Computed values

With revTPSS, we obtain for FeRu3Al12 in Amm2 (-2.25% biaxial strain in the (001) plane, other dimensions held) a theoretical E<sub>gap</sub> of 0.00 eV. Calculations on K<sub>3</sub>NaAg<sub>2</sub>SbBi in #6 (Pm ordering, 52% unlike pairs) with MN12-SX (remark: doubtful: a label or description may not fit the structure that was computed) yield a theoretical E<sub>gap</sub> of 1.37 eV. Calculations on ZnAl<sub>4</sub>As<sub>4</sub>S in #160 (-3.6% isotropic strain within the (0001) plane) with GW (G0W0@r2SCAN) yield a theoretical E<sub>gap</sub> of 1.80 eV. With r2SCAN meta-GGA, we obtain for SrN<sub>6</sub> in #11 (+0.5% uniaxial deformation along [100]) a theoretical E<sub>gap</sub> of 4.30 eV. Calculations on Cs<sub>2</sub>MoOCl<sub>5</sub> in #107 with HSE06 hybrid DFT yield a theoretical E<sub>gap</sub> of 2.72 eV. Calculations on CsSrBi in #129 with HSE06 hybrid DFT yield a theoretical E<sub>gap</sub> of 1.32 eV. With rev-vdW-DF2, we obtain for SnTi2S2Se4 in P3m1 a theoretical E<sub>gap</sub> of 0.00 eV. Calculations on full-Heusler MnFe<sub>2</sub>Si (-2% isotropic strain within the (001) plane) with PBEsol+DMFT yield a theoretical E<sub>gap</sub> of 0.00 eV.